Calculated properties

We ran GGA-PBEsol on a (11-20)-oriented film of TlVF2 (around 10 Å in thickness, indices relative to the ordered structure's axes, outermost Tl exchanged for Al) and found that its magnetic moment is 0.7 μB per atom.
We ran EV93 on a neutral S monovacancy (V(S)) (site 6 of 6) in a sheet of Sn3TaS6Se2 (periodic cell with 36 atoms) (remark: doubtful) and found that its workfunction is 4.7 eV.
We ran OFR2 on neutral La on the Sr site (La(Sr)) in Ti2LaSrO6 in Pmn2_1 (periodic cell with 40 atoms) and found that its density of states within about 0.4 eV of the Fermi energy is 0.339 states/eV per atom.
When TiTaNbHfC4 in P-1 is calculated with r2SCAN meta-GGA, the E_f is -0.9 eV per atom.
We ran HSE06 hybrid DFT on Y-site Pb (Pb(Y)) (site 2 of 3) in InSc2Y3N6 in Cm (on 1 of 6 sublattice sites) and found that its theoretical largest Eg near the Fermi energy is 0.601 eV and its theoretical HOMO-LUMO energy gap ΔEHL is 0.000 eV.
We ran HISS on Al substituting for Ga in GaS2 in P-1 (1 in 12) and found that its theoretical largest Eg near the Fermi energy is 2.690 eV and its theoretical HOMO-LUMO energy gap ΔEHL is 2.690 eV.
When a neutral O monovacancy (V(O)) (4-fold site) in Sc2Sr2O5 in C2/m (36-atom cell, chemical potentials of the pure elements) is calculated with r2SCAN meta-GGA, the defect formation energy is 6.6 eV.
When Pt3TaMg2 in P4/mmm is calculated with r2SCAN meta-GGA, the unit cell dimension a is 2.899 Å and the cell parameter along the c axis is 11.23 Å.
We ran GGA-PBEsol on Ta2Sc4B3C in P1 and found that its aggregate shear-wave velocity VS is 3.276 km/s and its elastic Debye temperature θD is 435.5 K.
We ran PBEsol+U on a neutral V interstitial in NbVO5 in P4/nmm (28-atom cell) and found that its cell spin magnetic moment is 5 μ_B and its largest local magnetic moment (spin contribution) is 2.244 μ_B.
We ran HISS on a β-OsP4(001) slab (11.7 Å thin film) and found that its theoretical VBM–CBM gap is 1.3 eV. As measured, bulk OsP4 (h, triclinic, P-1) has a band gap of 0.6 eV (powder, 450 to 500 K, thermal gap, twice the resistivity activation energy, resistivity vs temperature).
When a (11-20) film of Rb4BeP2 (about 9 Å thick (on the ordered crystal's own axes), with Cd for the outermost Be) is calculated with r2SCAN meta-GGA, the ionisation energy is 2.7 eV.
We ran HSE06 hybrid DFT on an AgIr2Mg6(11-20) slab in P-3m1 (9.1 Å thin film) and found that its density of states within about 0.2 eV of the Fermi energy is 0.389 states/eV per atom.
We ran SevenNet-0 (machine-learned potential) on YCaS2 in P6_3/mmc and found that its elastic stiffness coefficient c44 is 34.27 GPa, its Hill-averaged Poisson ratio is 0.298, its longitudinal sound velocity vl (polycrystalline) is 5.607 km/s, its aggregate shear-wave velocity VS is 3.008 km/s and its elastic Debye temperature θD is 353.3 K.
When Pd-site Au (Au(Pd)) (site 3 of 3) in GaPd4La2As3 in C222 (on 1 of 12 sublattice sites) is calculated with MS-PBEl, the density of states within about 0.4 eV of the Fermi energy is 0.435 states/eV per atom.
When Se-site Bi (Bi(Se)) (site 1 of 9) in Zr2Hf3SSe9 in P3m1 (on 1 of 36 sublattice sites) is calculated with HSE06+D3(BJ) (remark: doubtful: it includes the strain energy of another functional's geometry), the substitution energy is 2.9 eV.